We ran DFT (r2SCAN) on Li5AsSe4Br2 [#38] and found that its electron effective mass m* is 1.03 m_0.
When MgPd(SO4)2 [#14] is calculated with DFT (r2SCAN), the calculated density is 3.85 g/cm3, the E_hull (compound itself excluded from the hull) is 41 meV atom⁻¹ and the energy of cohesion is 4.43 eV/atom.
When SrAgP [#187] is calculated with r2SCAN+rVV10, the calculated density is 5.39 g/cm3, the E_hull (compound itself excluded from the hull) is 47 meV atom⁻¹, the energy of cohesion is 3.73 eV/atom and the electronic DOS g(E_F) is 0.11 per eV per atom.
We ran hybrid DFT (HSE06) on Ni2MnO4 [#65] and found that its mean atomic volume is 10 Å^3/atom.
When Ba2SbCl [#166] is calculated with DFT (r2SCAN), the calculated density is 4.45 g/cm3, the E_hull (compound itself excluded from the hull) is 57 meV atom⁻¹ and the energy of cohesion is 3.89 eV/atom.
When NaBH3 [#12] is calculated with DFT (PBEsol), the mean atomic volume is 9 Å^3/atom.
When SrAlSiN3 [#9] is calculated with DD-r2SCANH with spin-orbit coupling, the E_g^dir − E_g (DD-r2SCANH) is 0.10 eV.
We ran DFT (r2SCAN) on TbSc4S5 [#166] and found that its ω_log (r2SCAN) is 15.4 meV, its λ_L (clean limit, r2SCAN) is 43 nm, its coherence length ξ of the defect-free superconductor calculated with the r2SCAN functional is 69 nm, its spread of SC gap Δ(k) over the FS, r2SCAN is 48 % and its λ⟨ω²⟩ (r2SCAN) is 304 meV².
We ran DFT (r2SCAN) on HfGa2 [#74] and found that its resistivity ρ at 300 K is 23 uOhm cm.
We ran hybrid DFT (HSE06) on Cs2GeI4 [#42] and found that its calculated energy gap is 1.5 eV.
We ran DFT (r2SCAN) on zirconium chloride [#65] and found that its electronic contribution to the dielectric constant is 3.32.
When LiBiSe2 [#227] is calculated with r2SCAN+rVV10, the ΔH_f is -0.8 eV/atom.
When NaAs4O6Br [#191] is calculated with r2SCAN, of the electrons alone, at long wavelengths, the optical anisotropy Δn is 0.342 and the optical index n is 1.937.
We ran r2SCAN+rVV10 on PtSnS [#29] and found that its electron DOS mass is 0.62 m_0, its effective electron mass m_n* in the direction of lowest mass is 0.20 m_0, its electron effective mass in the heaviest direction is 0.33 m_0, its interband spacing to the next-higher band at the electron band edge is 0.64 eV, its DOS effective mass m_d* for holes is 1.83 m_0 and its hole effective mass in the lightest direction is 0.31 m_0.
When NaGeNbO5 [#9] is calculated with G₀W₀@r2SCAN (with r2SCAN's spin-orbit coupling added), the calculated lowest direct G₀W₀ quasiparticle gap including SOC is 5.46 eV and the calculated ΔE_g (direct minus fundamental, SOC-corrected G0W0) is 0.00 eV.
When PaHfMo2 [#225] is calculated with PBEsol, fully quasi-harmonic, the PBEsol orientation-averaged coefficient of linear thermal expansion α at 300 K in the full quasiharmonic approximation is 9.6 ×10⁻⁶ K⁻¹.
We ran DFT (r2SCAN) on Au5Cd [R32] and found that its mean atomic volume is 18 Å^3/atom.
We ran PBEsol with the coupling to phonons on Lu2PdPt [Fm-3m] and found that its Sommerfeld constant γ is 6.52 mJ/(mol K²).
When BaThN2 [#194] is calculated with DFT (r2SCAN), the modulus of rigidity (G) is 50 GPa and the modulus of elasticity is 132 GPa.
We ran r2SCAN+rVV10 on Ag2IrNbS4 [#160] and found that its net spin moment is 0.0 μ_B/atom.
When LiPt3Sn2 [#166] is calculated with DFT (r2SCAN), the calculated density is 12.96 g/cm3, the E_hull (compound itself excluded from the hull) is 80 meV atom⁻¹, the energy of cohesion is 4.76 eV/atom and the electronic DOS g(E_F) is 0.31 per eV per atom.
When YGaO [#129] is calculated with r2SCAN+rVV10, the mean atomic volume is 19 Å^3/atom.
We ran DFT (r2SCAN) on Ni2H [#166] and found that its ΔH_f is 0.1 eV/atom. As measured, NiH0.5 (alloy) has a formation enthalpy of -2.2 kJ/mol (298 K, calorimetry).
When Gd3MgH8 [#221] is calculated with DFT (r2SCAN), the highest zone-centre vibrational wavenumber excluding the longitudinal-optical (LO) shift is 1187 cm-1, the frequency of the lowest-lying optical mode is 116 cm-1 and the in-phase vibration frequency of H and its periodic replicas is 983 cm-1.
We ran the Bethe-Salpeter equation (on r2SCAN's bands, from HSE06's gap) on magnesium fluorotitanate [#225] (gap: HSE06) and found that its first bright exciton energy (based on the HSE06 gap) is 4.38 eV.
When ZnSbAs [Pna21] is calculated with r2SCAN+D4, the mean atomic volume is 27 Å^3/atom.
We ran Boltzmann equation in PET-OMat, on a structure that the potential relaxed and DFT didn't on Tm4Bi2UO12 [#2] (temperature: 300) and found that its direction-averaged lattice thermal conductivity at 300 K from the phonon BTE with a machine-learning interatomic potential is 2.52 W/m·K, its MLIP-BTE lattice thermal conductivity κ_L in the best-conducting direction at 300 K is 2.88 W/m·K, its lowest directional lattice thermal conductivity at 300 K from the Boltzmann transport equation with a machine-learning interatomic potential is 2.25 W/m·K, its max-to-min anisotropy ratio of the phonon thermal conductivity at 300 K from BTE calculations with a machine-learned force field is 1.28, its Tr(κ_L)/3 of the isotope-pure crystal at 300 K from the phonon Boltzmann equation with an ML interatomic potential is 2.52 W/m·K and its average fractional linewidth Γ/ω at T = 300 K from the phonon BTE with an ML potential is 3.5 %.
We ran rev-vdW-DF2, at 0 K, by one route on barium tin tetrafluoride [#129] and found that its spontaneous electric polarisation (P_s) is 0.0 μC/cm².
We ran G0W0 with spin-orbit coupling on Si6IBr [P2/m] and found that its calculated energy gap is 1.6 eV.
We ran r2SCAN+rVV10 on La(CO3)(OH) [P212121] and found that its net spin moment is 0.0 μ_B/atom.
When CsNaAu [Cmcm] is calculated with DFT (r2SCAN), the spectral width of the hyperbolic region is 0.08 eV, the chroma is 25, the L* is 50, the CIE a* is 20, the b* color value (+ yellow, − blue) is 15 and the lowest plasma energy E_p over electric-field directions is 1.88 eV.
When Cu6P2S [#139] is calculated with r2SCAN, Reuss's bound at 300 K, the bulk modulus in the Reuss approximation at T = 300 K from the r2SCAN meta-GGA is 106.3 GPa.